Calculated properties

When Li₉Sn₄ [P6₃/mmc] ((0001) plane strained biaxially by +1.6%) is calculated with PET-MAD-S 1.6 (machine-learned potential), the elastic strain energy is 2.388 meV atom⁻¹ and the direction-averaged in-plane stress σ_ip (positive for tension) is 1.226 GPa.
We ran PBE+D3(BJ) on Sb4SeTe5 [P1] (+3% biaxial strain in the (100) plane) (remark: doubtful: it relaxed to a cell whose proportions differ from the given one's by over 8%) and found that its elastic strain energy is 11.31 meV atom⁻¹ and its direction-averaged in-plane stress σ_ip (positive for tension) is 1.833 GPa.
We ran GFN1-xTB (tight binding) on 2H-SiC [P63mc] (-0.5% uniaxial strain along [11-20]) and found that its elastic strain energy is 0.313 meV atom⁻¹ and its uniaxial normal stress (compression negative) is -1.772 GPa.
When Sc₃InN₄ [I4/mmm] ((001) plane strained biaxially by +2%) is calculated with PBEsol, the elastic strain energy is 10.62 meV atom⁻¹ and the direction-averaged in-plane stress σ_ip (positive for tension) is 7.104 GPa.
We ran RPBE on monoclinic GaAlO₃ ((010) plane strained biaxially by +1.2%) and found that its elastic strain energy is 3.096 meV atom⁻¹ and its direction-averaged in-plane stress σ_ip (positive for tension) is 3.811 GPa.
We ran PBEsol on a 2D sheet of WMoO₆ (ε_biax = +0.75% in plane) and found that its elastic strain energy is 0.876 meV atom⁻¹ and its average in-plane stress (tensile positive) is 1.618 N/m.
We ran PBEsol on ZnI2O6 [P21] (+1.5% biaxial strain in the (001) plane, other dimensions held) and found that its elastic strain energy is 1.179 meV atom⁻¹ and its direction-averaged in-plane stress σ_ip (positive for tension) is 1.231 GPa.
When AgCuAu2Sn2 [Cmcm] (+1.2% biaxial strain in the (001) plane) is calculated with r²SCAN (remark: doubtful), the elastic strain energy is 2.146 meV atom⁻¹.
We ran PBEsol on Cd2SeTe [P3m1] (+3% biaxial strain in the (0001) plane) and found that its elastic strain energy is 12.46 meV atom⁻¹ and its direction-averaged in-plane stress σ_ip (positive for tension) is 2.168 GPa.
When Ge₃SiO₈ [R-3] ((10-10) plane strained biaxially by -3%) is calculated with LDA, the elastic strain energy is 31.60 meV atom⁻¹ and the direction-averaged in-plane stress σ_ip (positive for tension) is -21.65 GPa.
When CsRbTeI₆ [F-43m] (uniaxial [001] strain of +4.5%) is calculated with LDA, the elastic strain energy is 3.887 meV atom⁻¹ and the uniaxial normal stress (compression negative) is 0.704 GPa.
We ran PBE on TaNbV₂O₁₀ [Pm] ((100) plane strained biaxially by +0.5%) and found that its elastic strain energy is 0.041 meV atom⁻¹ and its direction-averaged in-plane stress σ_ip (positive for tension) is 0.432 GPa.